First-principles data

[the study of adsorption in BEEF-vdW (on RPBE's structures)] V₂Ta(110) [I4/mmm], slab: large: σ(E_ads) of CO from the BEEF-vdW ensemble = 0.30 eV